[r2SCAN] Ta₂Ti₂Cu₃O₁₂ (C2/m): splitting between the top valence band and the next same-spin band = 0.00 eV
[r2SCAN+U] CrGaMgO₄ (P4₁22): splitting between the top valence band and the next same-spin band = 0.00 eV
[r2SCAN+U] MnCa₂O₃ (Immm): splitting between the top valence band and the next same-spin band = 0.22 eV
[r2SCAN] Na2Ca2IrO6 (C2/m): splitting between the top valence band and the next same-spin band = 0.00 eV
[r2SCAN+U] ULiCsCl₆ (P312): splitting between the top valence band and the next same-spin band = 0.00 eV, depth of the opposite-spin valence-band top below the VBM = 1.53 eV
[r2SCAN+rVV10] Ag3Sb2F18 (P21/c): splitting between the top valence band and the next same-spin band = 0.17 eV
[r2SCAN+rVV10] C₁₂H₁₂CoN₂O₆V₂ (P1̄): splitting between the top valence band and the next same-spin band = 0.10 eV
[r2SCAN] CaMn2As2 (P-3m1): splitting between the top valence band and the next same-spin band = 0.00 eV
[r2SCAN+U] Ni₂CeBa₃O₈ (P3̄m1): splitting between the top valence band and the next same-spin band = 0.08 eV
[r2SCAN+rVV10] Rb2Y2NpS6 (C2/m): splitting between the top valence band and the next same-spin band = 0.00 eV
[r2SCAN] Pu₃ZnRb₂O₁₂ (R3̄m): splitting between the top valence band and the next same-spin band = 0.46 eV
[r2SCAN+rVV10] PuY₂Tl₃Te₆ (C2/m): splitting between the top valence band and the next same-spin band = 0.20 eV
[r2SCAN] TcSc₂Na₂O₆ (C2/m): splitting between the top valence band and the next same-spin band = 0.01 eV
[r2SCAN] Ru₂HgTlO₈ (C2/m): splitting between the top valence band and the next same-spin band = 0.27 eV
[r2SCAN+U] NbCrO₄ (C2/m): splitting between the top valence band and the next same-spin band = 0.27 eV
[r2SCAN+U] W₂TiMnLi₄O₁₂ (P1): splitting between the top valence band and the next same-spin band = 0.01 eV
[r2SCAN] BaBi15Ti12O48 (P1): splitting between the top valence band and the next same-spin band = 0.02 eV
[r2SCAN+U+rVV10] Co₂CeCsCl₈ (R3̄): splitting between the top valence band and the next same-spin band = 1.56 eV, depth of the opposite-spin valence-band top below the VBM = 1.44 eV
[r2SCAN+rVV10] PuGaIn₂Br₆ (R3): splitting between the top valence band and the next same-spin band = 0.08 eV, depth of the opposite-spin valence-band top below the VBM = 0.50 eV
[r2SCAN+U] SnCoMg₃₀O₃₂ (P4/mmm): splitting between the top valence band and the next same-spin band = 0.06 eV
[r2SCAN+U+rVV10] TiRb₂Br₅ (Pmmm): splitting between the top valence band and the next same-spin band = 0.45 eV
[r2SCAN] PuPbLiO₅ (C2/c): splitting between the top valence band and the next same-spin band = 0.20 eV
[r2SCAN+U] perovskite CrNdO₃: splitting between the top valence band and the next same-spin band = 0.00 eV
[r2SCAN+rVV10] TiY₂Te₄ (C2/m): splitting between the top valence band and the next same-spin band = 0.32 eV